Q: What does PET-MAD-S 1.6 (machine-learned potential) give for hexagonal TiNbCAs in P-6m2?
A: The lowest zone-centre optic mode frequency (negative when imaginary) is 116.5 cm-1.

Task: estimate the GGA-PBEsol result for the (10-10) face of hexagonal BaIrO3 in P63mc (film 4.9 angstroms in thickness).
Answer: WF 2.58 eV

Task: estimate the LDA result for orthorhombic TlGaO2 in Ima2 (remark: doubtful: it includes the strain energy of another functional's geometry).
Answer: ΔEf -1.63 eV atom⁻¹

Q: What does r²SCAN give for B_Ga in cubic GaP (1/27 substitution)?
A: The ΔE_sub is 1.39 eV.

Q: What does r²SCAN give for Ag_Sn in cubic BaSnO3 in Pm-3m (1/7 substitution)?
A: The total magnetization of the cell is 1 Bohr magnetons and the largest on-site spin moment is 0.384 Bohr magnetons.

Q: What does GGA-PBEsol give for Be_O in hexagonal BaNiO3 in P63mc (4.17% Be doping)?
A: The total magnetization of the cell is 2 Bohr magnetons and the largest on-site spin moment is 0.637 Bohr magnetons.

Task: estimate the r²SCAN result for the (101) face of tetragonal Ir8Pt in I4/mmm (film 3.5 angstroms in thickness).
Answer: average nearest-neighbor distance 2.525 Å, film thickness measured between the outermost atomic centers 2.014 Å and shortest interatomic distance d_min 2.513 Å

Q: What does HISS give for the (100) face of orthorhombic Ba2HgSbBi in Cmc21 (film 9.8 angstroms in thickness)?
A: The calculated direct band gap is 1.355 eV.

Q: What does r²SCAN give for triclinic RbK2Br3 in P1?
A: The Debye temperature from elastic wave velocities is 154.9 K.

Q: What does GGA-PBEsol give for Cl_O in monoclinic YAsO in Cm (1/10 substitution)?
A: The density of electronic states g(E) within roughly 0.4 eV on either side of the Fermi level is 0.162 states/eV per atom.

Q: What does r²SCAN give for the (001) face of orthorhombic ThCrS3 in Pnma (film 11.7 angstroms in thickness) (remark: not the ground state)?
A: The density of electronic states g(E) within roughly 0.2 eV on either side of the Fermi level is 0.147 states/eV per atom, the spin polarisation near the Fermi level is 99.67 % and the largest on-site spin moment is 3.455 Bohr magnetons.

Task: estimate the GGA-PBEsol result for Bi_S (next to 1 Li) in monoclinic Li2ThTl2S4 in C2/m (1/16 substitution) (remark: doubtful: the moment doesn't fit the electron count, so bands are partly filled on this k-mesh).
Answer: calculated widest DOS gap near the Fermi level EF 0.760 eV and calculated HOMO-LUMO gap 0.000 eV

Task: estimate the PET-OMat-S (machine-learned potential) result for neutral Cu_i in tetragonal MnSn4Te5 in I4 (pure-element reservoirs, 30-atom supercell) (remark: not the ground state).
Answer: E_form 0.84 eV

Task: estimate the HSEsol result for Mg_Sr in cubic perovskite SrFeO3 (1/7 substitution).
Answer: total magnetization of the cell 28 Bohr magnetons and largest on-site spin moment 3.615 Bohr magnetons

Task: estimate the r²SCAN result for Se substituting for Te in Pd7GaAs2Te2 in I4/mmm (1 in 4).
Answer: unit cell dimension a 3.905 Å, c lattice constant 29.18 Å, mean distance between the dopant and its 5 nearest neighbours 2.734 Å and change in average atomic volume -1.281 %

Q: What does PBEsol+DMFT give for As_S (site 1 of 4) in monoclinic CsCrP2S7 in C2 (1/28 substitution)?
A: The largest paramagnetic-state d-shell local moment at long times is 3.149 Bohr magnetons and the max. d-shell μ_inst is 3.351 Bohr magnetons.

Task: estimate the TPSS result for orthorhombic Ta2WMn in Pmma.
Answer: density of electronic states g(E) within roughly 0.4 eV on either side of the Fermi level 0.559 states/eV per atom

Task: estimate the r²SCAN result for the (100) face of tetragonal ordered YAs0.2Sb0.8 in I4/mmm (film 4.3 angstroms in thickness).
Answer: VBM depth below vacuum 4.44 eV

Task: estimate the LDA result for a (10-10) film of IrPt2 (about 12 Å thick ({211} on the underlying cubic axes), with Ag for the outermost Pt).
Answer: WF 4.92 eV

Q: What does GGA-PBEsol give for tetragonal Pt2Co3NiCu2Ru8 in I4mm?
A: The ΔEf is 0.20 eV atom⁻¹.

Q: What does PET-OMat-S (machine-learned potential) give for tetragonal VPt8 in I4/mmm?
A: The bulk modulus B0 is 241 GPa.

Task: estimate the r²SCAN result for monoclinic KOsOCl4 in C2/m (remark: doubtful: it includes the strain energy of another functional's geometry).
Answer: ΔEf -1.21 eV atom⁻¹

Task: estimate the r²SCAN+D3(BJ) result for monoclinic Pt5PdTe12 in C2/m.
Answer: volume per atom 25.9 A^3/atom

Q: What does r²SCAN give for hexagonal TiPdIn in P-62m?
A: The stiffness matrix element C33 is 141.4 GPa, the stiffness matrix element C44 is 55.00 GPa, the VRH Poisson's ratio is 0.340, the polycrystalline longitudinal sound velocity is 4.780 km s⁻¹, the polycrystalline shear wave velocity is 2.357 km s⁻¹ and the Debye temperature from elastic wave velocities is 304.4 K.

Q: What does GGA-PBEsol give for W_Au in fluorite-type AuIn2 (1/8 substitution)?
A: The density of electronic states g(E) within roughly 0.4 eV on either side of the Fermi level is 0.391 states/eV per atom.

Task: estimate the r²SCAN-L result for Ge_Al (next to 8 Ni) in orthorhombic Ni3CuAl4 in Pmmm (1/16 substitution) (remark: doubtful: it includes the strain energy of another functional's geometry).
Answer: ΔE_sub 1.38 eV

Task: estimate the GGA-PBEsol result for the (100) face of tetragonal Nb2TiMoC4 in I-4m2 (film 4.4 angstroms in thickness).
Answer: E_surf 1.72 J/m^2

Q: What does PBEsol+SOC give for the (001) surface of PuSb in Fm-3m (12.3 Å film)?
A: The WF is 4.14 eV.

In experiments on Mg0.5Zn0.5O (alloy), the band gap is 4.5 eV (film, metastable solid solution).
Task: estimate the HSE06 result for the (100) face of orthorhombic ordered Mg0.5Zn0.5O in Pmma (film 14.8 angstroms in thickness).
Answer: calculated band gap Eg 4.01 eV

Task: estimate the HSE06 result for a neutral Ti-on-Ir antisite in TiIrP in Pnma (24-atom cell, from the pure elements) (remark: doubtful: it includes the strain energy of another functional's geometry).
Answer: E_form 0.68 eV

Q: What does GGA-PBEsol give for the (100) face of orthorhombic Ti7Rh in Immm (film 7.7 angstroms in thickness)?
A: The E_surf is 2.15 J/m^2.

Task: estimate the r²SCAN+rVV10 result for Li substituting for Mg (site 1 of 2) in Mg2ZrFeRh4 in P4/mmm (1 in 8) (remark: doubtful: it includes the strain energy of another functional's geometry).
Answer: ΔE_sub 0.82 eV